According to TASK, B1 H1 O2 in C2, no. 5 has a calculated Eg^dir − Eg (TASK) of 0.65 eV.

According to r2SCAN+rVV10, Mg3Si(BO3)2(CO3)2 in R-3 has an E_form of -2.54 eV per atom.

At the r2SCAN level, Sb2 Zn1 in Pna2_1, no. 33 (temperature: 300) shows a κL along the highest-κ direction at room temperature (r2SCAN, BTE) of 7.70 W/(m·K), a r2SCAN-BTE orientationally averaged lattice thermal conductivity at room temperature in the isotopically pure limit of 7.01 W/(m·K), a four-phonon (4ph) share of scattering among the phonons responsible for heat transport at room temperature from the Peierls–Boltzmann equation in r2SCAN of 9.5 %, a mean free path above which phonons carry half of the heat at room temperature (Boltzmann transport, r²SCAN) of 202.0 nm, a lattice thermal conductivity along the a axis at room temperature from the Boltzmann transport equation with r2SCAN of 6.20 W/(m·K) and a r2SCAN lattice thermal conductivity κL in the b direction at room temperature from the phonon Boltzmann equation of 6.91 W/(m·K).

At the r2SCAN+rVV10 level, Se3 Sn1 Zn1 in P222_1, no. 17 shows a density ρ of 5.22 g/cc and an energy of cohesion of 3.21 eV per atom.

At the r2SCAN+rVV10 level, Ge2 Sb1 Sc1 Se5 in P3m1, no. 156 shows a magnetic moment of 0.00 μ_B/atom.

According to r2SCAN+rVV10, Pt2 Se4 Th1 in Cc, no. 9 has an E_form of -1.05 eV per atom.

According to r2SCAN, Bi1 O2 in P4_2/mnm, no. 136 has an E_form of -1.00 eV per atom.

According to r2SCAN+U, Ni1 O2 in Pnma, no. 62 has a density ρ of 5.58 g/cc and a formation energy with respect to competing phases of 188 meV atom⁻¹.

According to r2SCAN+rVV10, Ag2 Sn2 Te3 in R-3m, no. 166 (remark: without LO-TO splitting) has a highest-frequency Γ mode without LO–TO splitting of 143 cm⁻¹.

At the r2SCAN level, Na1 Pb5 Pd3 in P6/mmm, no. 191 shows an E_form of -0.20 eV per atom.

At the isotropic Eliashberg theory in r2SCAN level, Ti2CN in R-3m shows a Tc from the isotropic Eliashberg equations using r2SCAN with any SOC correction applied of 2.0 K.

According to r2SCAN, a (101) slab of Ba1 Os2 Si2 in Fddd, no. 70 has a surface formation energy of 1.49 J/m^2.

According to r2SCAN, As6 Ga4 Ge1 Se3 Si2 in C2, no. 5 has an E_form of -0.32 eV per atom.

At the r2SCAN+U level, Mg8 Ni5 O14 in P-1, no. 2 shows a bulk modulus B of 165 GPa.

At the r2SCAN+rVV10 level, InGePS in P63mc shows a calculated smallest valence-to-conduction band separation at the same k-point of 1.05 eV.

At the r2SCAN level, Fe3 Mg2 N8 Si3 in P1, no. 1 shows an E_form of -0.85 eV per atom.